{"compound": "amorphous In-Ga-Zn oxide (In:Ga:Zn = 4:2:3)", "system": "O atom (bonded to 3 In; 3.57 Å from the defect) at an O vacancy with one H 3.5 Å away (charge -1; as H on metal; the missing O was bonded to 3 In and 1 Zn; the metals nearest to the vacant site are In at 1.9 Å, In at 2.2 Å, In at 2.2 Å, In at 2.4 Å and Zn at 2.9 Å)", "method": "r2SCAN", "remark": "such values missed their lab check; a learned potential made the glass; it may ionize in a larger cell; metals trap two of the electrons, and in HSE06 such forms are almost never as stable as charge +1", "¹⁷O C_Q [MHz]": 3.35, "quadrupole asymmetry parameter η": 0.88}
{"compound": "amorphous In-Ga-Zn oxide (In:Ga:Zn = 2:1:3)", "system": "O atom (bonded to 1 Ga and 3 Zn at 1.82 to 2.23 Å), defect-free, quenched sample 5", "method": "r2SCAN with semicore states", "remark": "such values missed their lab check; a learned potential made the glass", "¹⁷O C_Q [MHz]": -2.46}